First-principles data

r2SCAN+D4 gives triclinic TeSO6 (space group P-1) a formation energy per atom of -1.06 eV atom⁻¹. r²SCAN gives Fe2SiN3 (space group Cmc21) a formation energy per atom of -0.52 eV atom⁻¹. r²SCAN gives Ag2GeO3 (space group I4/m) a calculated density of 5.32 g cm⁻³, an energy relative to competing phases of 70 meV atom⁻¹ and a cohesion energy of 3.95 eV atom⁻¹. r²SCAN gives triclinic Ni16Pt16Ge6Si24BAs(001) (space group P1) a r²SCAN adsorption energy E_ads of molecularly adsorbed H2O of -0.62 eV. RPBE gives orthorhombic Cu3SeBr2(010) (space group Imm2) (remark: on (010), next to Cu, at a higher saddle than the lowest, with the bond at 1.46 Å) an ETS for O2 dissociation in RPBE of 1.42 eV. r²SCAN predicts that TiClF3 (space group I41/a) has a formation energy per atom of -3.15 eV atom⁻¹. r²SCAN gives tetragonal YHfSn (space group P4/nmm) a calculated density of 8.28 g cm⁻³, an energy relative to competing phases of 17 meV atom⁻¹, a cohesion energy of 5.21 eV atom⁻¹ and an electronic DOS g(EF) of 0.57 per eV per atom. r²SCAN gives the (301) surface of TiTa2 (space group P42/mnm) a WF of 3.75 eV. r²SCAN predicts that tetragonal YB4(211) (space group P4/mbm) has a surface formation energy of 2.17 J/m². r2SCAN, against HSE06's band edges gives a H(i) center in orthorhombic CaPbMg14Te16 (space group Pmm2) a H⁺ interstitial formation energy at the valence band edge of 1.31 eV. r2SCAN+U predicts that triclinic Cs16Li16Co7BO32 (space group P1) (remark: the magnetic order is undecided) has a net spin moment of 0.06 μ_B/atom. GGA-PBEsol predicts that monoclinic Rb6BaBi4Hf4O18 (space group P2/m) has a net spin moment of 0.00 μ_B/atom. r2SCAN+rVV10 gives monoclinic CuMgInTe3 (space group Cm) a calculated density of 5.22 g cm⁻³, an energy relative to competing phases of 27 meV atom⁻¹ and a cohesion energy of 3.22 eV atom⁻¹. HSE06+D3 predicts that CsMgGaTe3 (space group Cmcm) has a cell volume per atom of 32.5 Å³/atom. r²SCAN gives orthorhombic CsBaPtAu2(010) (space group Cmcm) a WF of 1.40 eV. r²SCAN predicts that orthorhombic Mg2GaPN4 (space group Pmn21) has a shear modulus of 90 GPa and a Young's modulus (Y) of 231 GPa. HSE06 gives CaGeSCl (space group P-3m1) a calculated min. direct gap of 0.70 eV and a calculated fundamental gap including spin–orbit effects of 0.62 eV. r2SCAN+U+rVV10 gives the (100) surface of Cs2W2O7 (space group P21212) a surface formation energy of 0.30 J/m². r²SCAN gives triclinic AlCrVO7 (space group P-1) a cell volume per atom of 12.7 Å³/atom. HSE06 predicts that BaMg2O3 (space group Immm) has a calculated min. direct gap of 4.93 eV and a calculated fundamental gap including spin–orbit effects of 4.71 eV. r²SCAN predicts that orthorhombic CoNi4Sb4Te (space group Cmcm) has a B0 of 111 GPa. band alignment in G0W0 (on r2SCAN's bands) gives pyrochlore Tm2Pt2O7(211) (remark: a learned potential puts a cut that couldn't be used 0.56 J/m² lower; 4f levels left out) an ionization energy (G0W0) of 6.42 eV and a G0W0 electron affinity of the most stable surface of 3.12 eV. r²SCAN predicts that orthorhombic Mn2FeOs2Ir(100) (space group Pmma) (slab: large) has an energy of nitrogen adsorption with the regularized-restored SCAN (r²SCAN) functional of -1.38 eV, an energy of oxygen adsorption with the regularized-restored SCAN (r²SCAN) functional of -0.78 eV and an E_ads(N) − E_ads(O) (r2SCAN) of -0.59 eV. r2SCAN+U predicts that monoclinic GaTi15O32 (space group Pm) has a calculated density of 3.92 g cm⁻³ and an energy relative to competing phases of 34 meV atom⁻¹. r²SCAN gives CaGeN2 (space group I-42d) a high-frequency dielectric constant ε∞ (r2SCAN) of 5.19. r2SCAN+rVV10 predicts that LiBaAl3N4 (space group P-1) has a calculated bandgap energy of 2.96 eV. r²SCAN gives BaCaBi6 (space group Fm-3m) a cell volume per atom of 32.4 Å³/atom. HSE06 predicts that orthorhombic CsLaNb2O7 (space group Pmc21) has a formation energy per atom of -2.95 eV atom⁻¹. r2SCAN+U gives triclinic Ag3V2O8 (space group P-1) a calculated density of 4.93 g cm⁻³, an energy relative to competing phases of 49 meV atom⁻¹ and an electronic DOS g(EF) of 0.17 per eV per atom. r2SCAN+rVV10 predicts that Ba2Mg2Sb2Te (space group R-3m) has a net spin moment of 0.00 μ_B/atom. r²SCAN predicts that orthorhombic Ti2TcPd5(001) (space group Pmmm) has a surface formation energy of 1.91 J/m². r²SCAN gives orthorhombic Fe5Co6Si (space group Immm) a ΔE for the lowest-energy site swap of two unlike atoms of -0.07 eV.